DFT results

Q: What does r²SCAN+rVV10 give for a neutral S vacancy in Ag2HgS2 (C2/m) (S-rich)?
A: The defect formation enthalpy ΔH_f is 1.46 eV.

Q: What does r²SCAN give for SrGa2O4 (Pnma)?
A: The calculated direct gap E_g^dir is 3.65 eV.

Q: What does r²SCAN give for Er2V2O7 (Fd-3m)?
A: The E_f is -3.29 eV per atom.

Q: What does r²SCAN give for Dy2SbSe(010) (Pmmn)?
A: The surface energy per unit area is 0.53 J/m^2.

Q: What does r²SCAN+rVV10 give for ThGeTe4 (Cmc2_1)?
A: The volume per atom is 33.7 Å3/atom.

Q: What does r²SCAN give for the (130) surface of MgZr8 (Cmcm)?
A: The vacuum work function is 3.22 eV.

Task: estimate the r²SCAN result for SrV10O15 (Cmce) (remark: the magnetic order is undecided).
Answer: magnetization M 0.15 μB/atom

Task: estimate the r²SCAN+rVV10 result for defect chalcopyrite zinc gallium telluride(103).
Answer: surface energy per unit area 0.53 J/m^2